Ru(EtCp)2 adsorbed on Ru(0001), with a full layer of H in fcc hollows, 0.99 intact molecules per nm² by r2SCAN+rVV10 => shortest nonbonded distance from adsorbate H to surface Ru 2.90 Å